Relaxed structures from a DFT study of interstitial O near the interface of SiO2 on Si(001) under 1.5% biaxial compression

They can include metastable forms and reference structures, such as a clean host or a free molecule. Learned potentials proposed many of the starting structures, and made any amorphous part.

A periodic cell (H12O139Si266, charge -1, net moment 1 μB), relaxed in HSE06:
417
Lattice="10.7253 10.7253 0 -10.7253 10.7253 0 0.5164 0.1638 30.357" pbc="T T T"
O -7.933 8.059 0.171
O 2.782 8.052 0.172
O -2.542 2.663 0.284
O -2.516 13.384 0.255
Si 1.633 6.972 0.63
Si -6.821 9.173 0.643
Si -6.383 14.728 0.641
Si 4.368 14.76 0.631
Si 1.654 17.697 0.639
Si 1.256 1.269 0.723
Si 3.894 9.165 0.651
Si 1.279 11.987 0.742
Si -3.384 7.241 0.81
Si -1.706 8.939 0.785
Si -3.562 12.232 0.787
Si 7.144 12.238 0.826
Si -3.392 17.958 0.823
Si -1.719 19.657 0.804
Si -1.438 3.723 0.88
Si -1.398 14.431 0.852
Si 2.781 5.298 1.871
Si 2.803 16.034 1.877
Si -2.53 5.429 2.039
Si -5.223 8.079 1.989
Si 0.103 8.069 2.018
Si 5.495 8.072 1.999
Si 2.803 10.75 2.005
Si -7.93 10.76 1.983
Si -2.507 16.138 2.015
Si 0.105 18.79 2.016
Si -2.524 10.666 2.139
Si -5.126 13.417 2.08
Si 5.588 13.437 2.097
Si 0.049 2.57 2.217
Si 8.191 10.661 2.158
Si 0.061 13.288 2.224
Si -6.562 6.648 3.301
Si 4.152 6.637 3.301
Si 1.474 4.017 3.368
Si -1.146 6.683 3.434
Si -9.276 9.424 3.38
Si 1.448 9.418 3.389
Si -6.559 12.076 3.369
Si 4.166 12.081 3.382
Si 1.486 14.744 3.365
Si -3.842 14.804 3.433
Si -1.144 17.4 3.432
Si -3.854 4.089 3.452
Si -3.978 9.418 3.453
Si 6.738 9.41 3.47
Si -1.228 11.961 3.574
Si 9.494 11.965 3.576
Si -7.907 8.023 4.682
Si -2.561 8.044 4.744
Si 2.815 8.017 4.69
Si -7.904 13.415 4.748
Si -2.558 2.691 4.819
Si 0.17 5.343 4.798
Si -5.253 5.384 4.777
Si -5.271 10.759 4.819
Si 5.452 10.764 4.833
Si -2.554 13.411 4.816
Si 2.82 13.416 4.756
Si -5.244 16.1 4.77
Si 0.178 16.065 4.797
Si -2.562 18.759 4.752
Si -10.566 10.674 4.872
Si 0.158 10.671 4.875
Si -3.898 6.721 6.13
Si 1.501 6.71 6.133
Si -6.605 9.362 6.12
Si 4.111 9.366 6.128
Si -6.573 14.753 6.138
Si 4.151 14.758 6.142
Si -3.897 17.436 6.146
Si 1.51 17.437 6.129
Si -1.189 4.012 6.161
Si -1.234 9.347 6.176
Si -9.237 12.078 6.155
Si -3.911 12.089 6.176
Si 1.487 12.076 6.158
Si 6.814 12.099 6.184
Si -1.18 14.729 6.161
Si -1.231 20.073 6.177
Si 0.138 2.675 7.536
Si -2.559 5.367 7.488
Si 2.825 5.375 7.521
Si 0.13 8.019 7.515
Si -5.238 8.055 7.506
Si 5.478 8.059 7.511
Si -7.92 10.711 7.505
Si -2.557 10.73 7.527
Si 2.797 10.717 7.519
Si 8.17 10.738 7.528
Si -5.242 13.426 7.53
Si 0.143 13.392 7.544
Si 5.483 13.441 7.538
Si -2.544 16.076 7.5
Si 2.83 16.102 7.526
Si 0.14 18.744 7.511
Si 1.478 4.026 8.883
Si -1.22 6.685 8.866
Si 4.154 6.719 8.906
Si -3.911 9.396 8.888
Si 1.444 9.383 8.887
Si 6.807 9.412 8.886
Si -6.588 12.066 8.858
Si -1.214 12.059 8.915
Si 4.135 12.083 8.863
Si 9.508 12.075 8.915
Si 1.493 14.743 8.886
Si -3.88 14.752 8.892
Si 6.84 14.781 8.895
Si -1.194 17.402 8.87
Si 4.172 17.442 8.906
Si 1.461 20.106 8.88
Si 0.11 5.35 10.233
Si -2.556 8.034 10.227
Si -5.261 10.751 10.237
Si 5.462 10.78 10.243
Si -7.902 13.405 10.243
Si 0.148 16.066 10.245
Si -2.556 18.758 10.195
Si 2.79 8.065 10.27
Si 0.125 10.714 10.286
Si -2.558 13.408 10.285
Si 2.834 13.415 10.271
Si 8.163 13.443 10.28
Si -5.214 16.095 10.258
Si 5.516 16.11 10.292
Si 2.817 18.789 10.264
Si 0.139 21.448 10.26
Si 1.432 6.683 11.599
Si -6.594 9.447 11.634
Si -1.244 9.356 11.623
Si 9.489 9.365 11.566
Si 4.122 9.457 11.614
Si -9.229 12.068 11.62
Si -3.958 12.081 11.631
Si 1.5 12.06 11.627
Si 6.761 12.143 11.63
Si -6.559 14.742 11.611
Si -1.184 14.747 11.634
Si -3.868 17.444 11.608
Si 1.507 17.391 11.606
Si -1.197 4.041 11.655
Si -3.868 6.735 11.659
Si 4.185 14.751 11.658
Si 2.8 5.351 12.939
Si 5.492 8.105 12.901
Si -2.649 10.678 12.943
Si 8.097 10.718 12.86
Si 0.098 18.703 12.896
Si 0.167 2.676 12.981
Si -2.528 5.39 13.044
Si 0.083 7.992 12.987
Si -5.226 8.127 12.972
Si 0.172 13.396 12.98
Si -2.524 16.1 12.988
Si 2.87 16.096 13.029
Si -7.911 10.771 13.062
Si 2.811 10.766 13.072
Si -5.269 13.423 13.055
Si 5.463 13.45 13.133
Si 4.115 6.79 14.206
Si -1.271 12.02 14.195
Si 9.452 12.02 14.181
Si 1.416 20.028 14.237
Si 1.449 9.31 14.31
Si 6.795 9.441 14.296
Si 1.532 3.997 14.365
Si -3.959 9.428 14.449
Si 1.544 14.71 14.372
Si -3.879 14.789 14.358
Si -1.181 17.43 14.373
Si 4.225 17.518 14.358
Si -1.223 6.718 14.473
Si -6.597 12.12 14.517
Si 4.133 12.08 14.548
Si 6.868 14.828 14.464
Si 5.579 5.622 15.544
Si 10.717 10.588 15.518
Si 8.168 8.118 15.619
Si 0.001 10.616 15.556
Si -2.481 13.399 15.62
Si 0.212 5.343 15.723
Si 2.873 8.091 15.69
Si 8.252 13.359 15.656
Si 0.204 16.07 15.695
Si 2.784 18.814 15.666
Si -5.024 5.672 15.807
Si -2.599 8.098 15.829
Si 5.507 10.678 15.821
Si 2.994 2.927 15.92
Si -5.23 10.816 15.903
Si 2.981 13.626 15.932
O 1.044 0.87 16.267
O 1.009 11.691 16.267
Si -0.777 3.617 16.912
Si -0.846 14.419 16.927
Si 4.172 4.589 16.987
Si 1.782 6.519 17.007
Si 6.775 6.934 16.957
Si 9.261 9.586 17.027
Si 7.141 11.847 17.043
Si 4.169 15.267 17.027
Si 1.762 17.21 17.015
Si -6.798 9.524 17.086
Si -1.474 9.665 17.1
Si -3.551 12.008 17.142
Si 4.257 9.243 17.178
Si 0.798 1.983 17.418
O 2.315 2.563 17.423
Si 0.746 12.784 17.436
O 2.27 13.356 17.445
Si -3.917 7.018 17.451
O 2.96 5.534 17.554
O 8.23 10.739 17.569
O -2.505 10.835 17.626
O 2.983 16.271 17.552
H -7.733 10.429 17.805
H 3.311 10.168 17.888
H -1.391 14.87 18.22
H -1.218 4.008 18.259
O 1.066 7.164 18.318
O 6.633 12.681 18.349
O 4.932 14.7 18.344
O -5.742 14.784 18.285
O 1.065 17.804 18.35
O -0.918 8.902 18.44
O -3.888 12.961 18.433
O -0.854 19.59 18.357
Si -5.447 8.409 18.592
O 0.219 11.978 18.736
O 0.287 1.225 18.754
Si 5.795 8.074 18.828
O -1.283 6.334 19.145
Si -0.248 7.589 19.124
Si 6.201 14.046 19.08
Si -4.471 14.31 19.139
O -3.276 4.361 19.156
Si -0.215 18.336 19.155
Si -2.85 5.923 19.342
O -3.394 15.512 19.312
O -1.275 17.132 19.344
O -4.809 9.677 19.447
O 5.878 9.655 19.418
O 4.599 7.317 19.702
O -6.051 7.404 19.754
O 7.107 7.493 19.758
Si -2.757 16.878 19.955
Si 0.018 1.293 20.341
Si -0.026 11.976 20.326
O 0.192 8.003 20.624
O 5.734 13.711 20.571
O -4.989 13.921 20.61
O 0.337 18.843 20.587
O -1.597 11.917 20.749
O 9.17 11.94 20.747
O 0.615 2.689 20.845
O -6.162 11.573 20.839
O -3.104 6.245 20.931
Si 5.577 10.174 20.915
Si -5.197 10.287 20.901
O 0.673 10.639 20.921
O 0.6 13.339 20.876
O -9.98 10.731 21.014
O 4.524 11.404 21.011
O 3.179 3.004 21.282
Si 4.571 7.428 21.313
O 3.177 13.623 21.264
Si -6.254 7.576 21.357
Si -6.091 13.081 21.426
Si 4.62 12.954 21.452
Si 0.043 9.298 21.571
O -3.851 10.757 21.631
O 6.918 10.76 21.589
O -2.606 16.649 21.558
Si 0.117 20.079 21.589
O -5.967 9.126 21.728
O 1.516 15.621 21.713
O 2.969 17.875 21.743
Si 1.698 3.335 21.836
O 1.486 4.948 21.795
O 3.058 7.125 21.794
O 4.98 8.931 21.77
O -1.543 9.537 21.819
O 9.244 9.54 21.766
Si 8.473 10.956 21.84
Si 1.71 14.005 21.82
Si -2.289 10.969 21.871
O 5.558 6.371 22.043
O -5.263 6.652 22.227
Si -3.787 6.028 22.386
Si 2.277 16.713 22.615
Si 2.318 6.013 22.673
Si -3.768 16.612 22.672
O -3.859 4.469 22.828
O 0.766 9.064 22.984
O -5.607 13.084 22.974
O 5.13 13.154 22.981
O 0.784 19.79 23.024
O -3.871 15.087 23.182
O 1.416 2.697 23.292
O 8.667 11.548 23.328
O -2.099 11.617 23.334
O 1.435 13.428 23.301
O 3.422 15.886 23.403
O 3.439 5.148 23.457
O -3.035 6.817 23.588
O 1.325 17.346 23.746
O 1.391 6.679 23.808
Si 6.12 14.133 23.803
O -3.418 17.561 23.938
Si -4.713 13.98 23.98
H 1.769 3.113 24.081
H 1.885 13.802 24.062
Si 0.682 8.06 24.235
Si 0.577 18.701 24.19
O -0.972 18.346 24.364
O -0.835 7.732 24.614
O 7.15 13.221 24.636
Si -2.737 11.781 24.799
Si 7.992 11.852 24.75
O -3.733 13.038 24.832
O 5.282 14.964 24.913
Si 3.865 15.718 24.932
Si 3.794 4.95 25.005
Si -2.231 7.049 24.97
O -5.645 14.724 25.066
Si -2.307 17.83 25.069
O -3.574 10.451 25.198
O 7.055 10.609 25.229
O 1.391 8.739 25.495
O 2.528 4.157 25.632
O 2.708 14.794 25.598
O 1.144 19.269 25.574
O -2.024 5.63 25.738
O 4.05 6.373 25.701
O 3.984 17.146 25.652
O -1.526 12.054 25.829
O 9.183 12.076 25.817
O -2.043 16.439 25.862
O -2.968 8.041 26.021
O 7.927 8.25 26.104
O -5.444 8.698 26.085
O 5.374 8.661 26.073
H -8.027 10.455 26.141
Si -3.949 9.301 26.263
Si 6.805 9.401 26.279
H 2.9 10.556 26.364
O 0.74 13.317 26.479
O 0.705 2.569 26.566
Si 1.99 20.033 26.715
Si -6.339 7.524 26.757
Si 4.473 7.505 26.77
Si 2.141 9.371 26.77
Si 2.014 14.193 26.921
Si -0.799 2.141 26.995
Si 1.972 3.465 26.974
Si -0.744 12.87 26.967
O -1.599 3.509 27.327
Si -1.889 5.101 27.26
O 3.151 8.228 27.348
O -1.535 14.24 27.318
Si -1.863 15.826 27.339
O 3.054 18.958 27.324
O -7.618 13.249 27.619
O -3.847 9.959 27.748
O 3.074 13.239 27.669
O 5.204 14.818 27.74
O 6.864 10.017 27.776
O -5.485 14.809 27.778
O 5.298 6.749 27.944
O -5.522 6.753 27.928
O 1.056 9.791 27.892
O 1.642 15.41 27.904
O 0.993 20.548 27.875
O 1.636 4.642 28.014
O -0.67 5.918 27.972
O -3.256 5.391 28.056
O -5.37 12.11 28.06
O 5.342 12.136 28.077
O -0.661 16.653 28.058
O -0.58 11.867 28.228
O -3.213 16.043 28.181
O 10.043 11.856 28.254
Si -6.194 13.465 28.34
Si 4.511 13.484 28.35
Si 5.91 16.113 28.428
Si -4.784 16.094 28.481
Si -4.614 10.895 28.822
Si 0.562 5.437 28.91
Si 0.115 10.58 28.931
Si 10.781 10.583 28.937
Si 6.083 10.924 28.853
Si 0.614 16.141 28.907
O 1.34 6.641 29.644
O 9.727 9.535 29.576
O -0.968 9.55 29.559
O -5.681 9.995 29.639
O 5.015 10.01 29.649
O 1.4 17.331 29.648
H -3.137 7.152 29.737
H -3.155 17.898 29.747
O -3.574 11.579 29.837
O 7.112 11.596 29.883
O -6.37 13.742 29.928
O 4.358 13.776 29.934
O -0.031 4.41 29.986
O 0.067 15.071 29.974
O 5.726 15.981 30.04
H 2.29 2.392 30.103
H 2.322 13.113 30.133
O -5.029 15.979 30.083
O -9.819 11.069 30.217
O 0.945 11.058 30.227

A periodic cell (H12O139Si266, charge -2), relaxed in HSE06:
417
Lattice="10.7253 10.7253 0 -10.7253 10.7253 0 0.5164 0.1638 30.357" pbc="T T T"
O 2.787 8.048 0.169
O -7.925 8.056 0.171
O -2.538 2.66 0.284
O -2.508 13.381 0.255
Si 1.639 6.967 0.63
Si -6.812 9.17 0.645
Si -6.375 14.723 0.638
Si 4.374 14.754 0.634
Si 1.664 17.695 0.644
Si 1.265 1.266 0.721
Si 3.899 9.16 0.652
Si 1.284 11.986 0.747
Si -3.378 7.237 0.813
Si -1.698 8.935 0.787
Si -3.554 12.228 0.787
Si 7.15 12.234 0.829
Si -3.384 17.956 0.826
Si -1.71 19.654 0.807
Si -1.434 3.719 0.882
Si -1.39 14.427 0.859
Si 2.788 5.293 1.869
Si 2.81 16.031 1.88
Si -2.525 5.425 2.042
Si -5.216 8.076 1.992
Si 0.111 8.064 2.019
Si 5.501 8.069 2
Si 2.808 10.746 2.006
Si -7.923 10.757 1.984
Si -2.501 16.135 2.019
Si 0.113 18.786 2.019
Si -2.517 10.663 2.14
Si -5.119 13.413 2.079
Si 5.594 13.432 2.1
Si 0.053 2.564 2.217
Si 8.197 10.657 2.161
Si 0.066 13.285 2.232
Si -6.557 6.646 3.304
Si 4.157 6.633 3.302
Si 1.479 4.013 3.366
Si -1.14 6.68 3.436
Si -9.27 9.422 3.383
Si 1.453 9.415 3.392
Si -6.553 12.074 3.372
Si 4.17 12.077 3.385
Si 1.492 14.743 3.369
Si -3.837 14.801 3.435
Si -1.138 17.398 3.436
Si -3.85 4.086 3.456
Si -3.971 9.416 3.455
Si 6.743 9.408 3.473
Si -1.223 11.957 3.579
Si 9.499 11.962 3.579
Si -7.901 8.021 4.686
Si -2.554 8.043 4.745
Si 2.821 8.014 4.692
Si -7.899 13.414 4.75
Si -2.554 2.689 4.823
Si 0.176 5.34 4.799
Si -5.248 5.382 4.781
Si -5.265 10.757 4.822
Si 5.456 10.761 4.836
Si -2.55 13.409 4.82
Si 2.825 13.415 4.76
Si -5.239 16.098 4.772
Si 0.183 16.064 4.802
Si -2.556 18.758 4.756
Si -10.561 10.672 4.876
Si 0.163 10.668 4.88
Si -3.892 6.721 6.131
Si 1.506 6.708 6.137
Si -6.6 9.361 6.123
Si 4.116 9.363 6.132
Si -6.568 14.751 6.142
Si 4.155 14.757 6.148
Si -3.892 17.434 6.149
Si 1.514 17.436 6.134
Si -1.184 4.011 6.164
Si -1.229 9.345 6.181
Si -9.233 12.078 6.158
Si -3.906 12.088 6.181
Si 1.491 12.075 6.162
Si 6.818 12.097 6.19
Si -1.176 14.728 6.166
Si -1.227 20.072 6.181
Si 0.142 2.675 7.539
Si -2.554 5.368 7.49
Si 2.83 5.374 7.526
Si 0.135 8.017 7.519
Si -5.232 8.053 7.508
Si 5.483 8.058 7.516
Si -7.916 10.71 7.508
Si -2.552 10.729 7.532
Si 2.801 10.716 7.524
Si 8.174 10.736 7.534
Si -5.237 13.426 7.535
Si 0.147 13.391 7.549
Si 5.487 13.441 7.544
Si -2.54 16.076 7.505
Si 2.833 16.101 7.532
Si 0.144 18.743 7.517
Si 1.482 4.026 8.887
Si -1.216 6.684 8.871
Si 4.16 6.718 8.912
Si -3.908 9.396 8.891
Si 1.448 9.383 8.892
Si 6.811 9.41 8.893
Si -6.585 12.067 8.863
Si -1.211 12.06 8.922
Si 4.139 12.083 8.87
Si 9.513 12.076 8.919
Si 1.494 14.743 8.893
Si -3.878 14.752 8.898
Si 6.846 14.783 8.898
Si -1.192 17.403 8.877
Si 4.178 17.442 8.91
Si 1.465 20.107 8.884
Si 0.116 5.351 10.239
Si -2.553 8.035 10.231
Si -5.257 10.752 10.241
Si 5.467 10.78 10.25
Si -7.898 13.407 10.249
Si -2.555 18.756 10.205
Si 2.795 8.067 10.274
Si 0.129 10.714 10.293
Si -2.554 13.411 10.292
Si 2.834 13.414 10.278
Si 8.168 13.445 10.284
Si -5.207 16.097 10.266
Si 0.148 16.065 10.252
Si 5.519 16.107 10.297
Si 2.822 18.788 10.267
Si 0.142 21.449 10.265
Si 1.44 6.683 11.604
Si -6.592 9.449 11.638
Si -1.242 9.357 11.629
Si 9.493 9.367 11.57
Si 4.124 9.458 11.619
Si -9.224 12.068 11.625
Si -3.957 12.085 11.635
Si 1.5 12.062 11.639
Si 6.77 12.143 11.634
Si -6.555 14.744 11.616
Si -1.189 14.755 11.647
Si -3.865 17.445 11.623
Si 1.509 17.394 11.607
Si -1.187 4.038 11.662
Si -3.863 6.733 11.663
Si 4.187 14.749 11.666
Si 2.816 5.362 12.946
Si 5.49 8.111 12.909
Si -2.647 10.684 12.948
Si 8.099 10.716 12.866
Si 0.096 18.698 12.896
Si 0.177 2.675 12.994
Si -2.521 5.387 13.047
Si 0.087 7.992 12.99
Si -5.222 8.126 12.974
Si 0.167 13.399 12.989
Si -2.525 16.104 13.014
Si 2.867 16.095 13.033
Si -7.907 10.774 13.069
Si 2.814 10.766 13.08
Si -5.258 13.432 13.061
Si 5.466 13.445 13.139
Si 4.13 6.791 14.226
Si -1.285 12.034 14.21
Si 9.462 12.01 14.189
Si 1.414 20.028 14.234
Si 1.447 9.31 14.316
Si 6.797 9.441 14.306
Si 1.551 4.001 14.368
Si 1.531 14.721 14.382
Si -3.905 14.814 14.386
Si -1.197 17.463 14.392
Si 4.226 17.517 14.356
Si -1.213 6.713 14.477
Si -3.957 9.428 14.45
Si -6.59 12.129 14.519
Si 6.876 14.823 14.466
Si 4.139 12.076 14.56
Si 10.714 10.568 15.535
Si 5.637 5.702 15.583
Si -0.002 10.624 15.552
Si -2.496 13.42 15.635
Si 0.226 5.34 15.728
Si 2.882 8.103 15.695
Si 8.108 8.094 15.651
Si 8.254 13.349 15.659
Si 0.182 16.084 15.701
Si 2.781 18.812 15.661
Si -5.021 5.669 15.803
Si -2.592 8.097 15.827
Si 5.498 10.658 15.836
Si 3.029 2.953 15.929
Si -5.226 10.817 15.904
Si 2.975 13.627 15.928
O -9.676 11.571 16.282
O 1.007 11.701 16.258
Si -0.767 3.607 16.907
Si -0.858 14.435 16.941
Si 4.22 4.628 16.985
Si 1.8 6.522 17.008
Si 9.238 9.557 17.024
Si 7.14 11.832 17.044
Si 4.167 15.266 17.018
Si 1.758 17.209 17.011
Si -6.797 9.519 17.081
Si -1.468 9.667 17.099
Si -3.693 17.43 17.073
Si 4.261 9.222 17.215
Si -3.55 12.008 17.151
Si 0.817 1.977 17.415
O 2.331 2.563 17.414
Si -3.915 7.016 17.447
Si 0.74 12.795 17.427
O 2.268 13.361 17.444
O 2.986 16.273 17.545
O 2.973 5.533 17.556
O 8.249 10.749 17.573
O -2.505 10.829 17.629
H -7.727 10.422 17.809
H 3.295 10.178 17.866
H -1.203 3.996 18.257
O 1.075 7.157 18.323
O 6.633 12.674 18.349
O 4.933 14.698 18.335
O -5.695 14.818 18.289
H -1.38 14.86 18.251
O 1.078 17.811 18.349
O -0.913 8.897 18.438
O -0.875 19.56 18.36
O -3.898 12.936 18.456
Si -5.448 8.403 18.588
O 0.22 11.977 18.727
O 0.323 1.24 18.77
Si 5.858 8.016 18.767
O -3.274 4.356 19.147
O -1.28 6.328 19.137
Si -0.244 7.581 19.118
Si 6.201 14.042 19.07
Si -4.461 14.295 19.168
Si -0.204 18.328 19.164
Si -2.847 5.917 19.333
O 5.939 9.613 19.386
O -3.344 15.43 19.449
O -1.216 17.101 19.426
O -4.818 9.669 19.455
O 4.647 7.276 19.669
O -6.048 7.393 19.751
O 7.135 7.456 19.804
Si -2.72 16.848 19.991
Si 0.018 1.302 20.347
Si -0.03 11.967 20.313
O 0.183 7.991 20.625
O 5.73 13.719 20.564
O -5.042 13.882 20.612
O 0.382 18.872 20.574
O -1.601 11.91 20.741
O 9.166 11.922 20.73
O 0.571 2.709 20.874
O -3.092 6.228 20.929
Si 5.608 10.139 20.867
Si -5.204 10.269 20.912
O 0.664 10.627 20.909
O -6.197 11.534 20.874
O 0.6 13.321 20.882
O -9.969 10.757 21.043
O 4.56 11.381 20.959
O 3.138 2.96 21.319
Si 4.608 7.405 21.272
O 3.18 13.575 21.274
Si -6.245 7.551 21.354
Si 4.636 12.921 21.432
Si -6.126 13.049 21.444
Si 0.034 9.291 21.563
O 6.928 10.732 21.585
O -3.858 10.76 21.633
O -2.566 16.655 21.61
Si 0.14 20.088 21.589
O 4.993 8.914 21.733
O -5.944 9.092 21.745
O 1.535 15.596 21.701
O 2.977 17.858 21.743
O 1.487 4.956 21.798
O 3.088 7.106 21.757
O -1.552 9.532 21.816
O 9.266 9.53 21.769
Si 8.48 10.937 21.828
Si 1.716 13.98 21.82
Si 1.665 3.34 21.86
Si -2.294 10.967 21.863
O 5.572 6.357 22.048
O -5.26 6.613 22.218
Si -3.779 6.003 22.379
Si 2.278 16.695 22.607
Si 2.345 6.016 22.654
Si -3.758 16.601 22.683
O -3.845 4.445 22.828
O 0.754 9.067 22.98
O -5.623 13.065 22.989
O 5.151 13.116 22.965
O 0.801 19.786 23.028
O -3.875 15.07 23.184
O 1.361 2.734 23.326
O 8.675 11.539 23.316
O -2.098 11.614 23.328
O 1.431 13.42 23.307
O 3.451 5.136 23.448
O 3.42 15.873 23.404
O -3.038 6.799 23.587
O 1.313 17.326 23.73
O 1.44 6.699 23.801
Si 6.127 14.103 23.791
Si -4.72 13.966 23.979
O -3.432 17.538 23.97
H 1.731 3.154 24.105
H 1.887 13.795 24.063
Si 0.692 8.056 24.225
Si 0.577 18.686 24.18
O -0.976 18.349 24.357
O -0.819 7.688 24.599
O 7.157 13.2 24.638
Si 8.008 11.837 24.741
Si -2.732 11.777 24.793
O -3.738 13.025 24.834
O 5.281 14.929 24.901
Si 3.874 15.7 24.928
Si 3.801 4.947 24.996
Si -2.224 7.03 24.962
O -5.648 14.71 25.071
Si -2.301 17.82 25.074
O -3.558 10.441 25.198
O 7.079 10.592 25.231
O 1.373 8.75 25.494
O 2.527 4.17 25.634
O 2.712 14.789 25.603
O 4.011 17.127 25.649
O 1.149 19.234 25.574
O -2.028 5.612 25.736
O 4.067 6.37 25.688
O -1.52 12.058 25.821
O 9.203 12.067 25.803
O -2.011 16.431 25.864
O -2.946 8.033 26.015
O 7.938 8.234 26.12
O -5.425 8.685 26.082
O 5.385 8.659 26.079
H -8.029 10.433 26.126
Si -3.931 9.29 26.26
Si 6.821 9.39 26.284
H 2.908 10.548 26.36
O 0.746 13.312 26.486
O 0.719 2.565 26.567
Si 1.994 20.008 26.706
Si -6.322 7.51 26.752
Si 4.481 7.499 26.762
Si 2.143 9.366 26.764
Si 2.021 14.187 26.926
Si -0.786 2.129 26.986
Si 1.985 3.464 26.973
Si -0.74 12.866 26.966
O -1.591 3.493 27.324
Si -1.881 5.085 27.258
O 3.151 8.216 27.332
O -1.529 14.234 27.327
Si -1.85 15.822 27.343
O 3.068 18.942 27.315
O -7.6 13.246 27.608
O -3.836 9.947 27.747
O 3.083 13.232 27.669
O 5.214 14.811 27.74
O 6.877 10.013 27.78
O -5.465 14.801 27.776
O -5.505 6.745 27.927
O 5.297 6.741 27.942
O 1.071 9.789 27.898
O 1.652 15.402 27.913
O 1.002 20.526 27.87
O 1.65 4.63 28.026
O -0.657 5.903 27.961
O -3.243 5.376 28.063
O -5.358 12.101 28.058
O 5.35 12.13 28.077
O -0.651 16.646 28.069
O 10.056 11.84 28.242
O -0.579 11.856 28.222
O -3.203 16.05 28.176
Si -6.179 13.459 28.335
Si 4.52 13.477 28.35
Si 5.922 16.104 28.43
Si -4.775 16.09 28.479
Si -4.602 10.886 28.82
Si 0.569 5.429 28.91
Si 0.122 10.576 28.932
Si 10.796 10.571 28.931
Si 6.092 10.919 28.854
Si 0.625 16.134 28.915
O 1.344 6.637 29.643
O -0.958 9.543 29.56
O 9.739 9.53 29.579
O -5.669 9.989 29.639
O 5.021 10.004 29.648
H -3.131 7.149 29.74
O 1.412 17.326 29.652
H -3.147 17.897 29.749
O -3.561 11.574 29.834
O 7.117 11.592 29.885
O -6.359 13.737 29.922
O 4.366 13.771 29.933
O -0.031 4.407 29.987
O 0.08 15.065 29.983
O 5.734 15.974 30.041
H 2.299 2.395 30.108
H 2.329 13.114 30.14
O -5.019 15.974 30.08
O -9.798 11.065 30.203
O 0.946 11.063 30.227
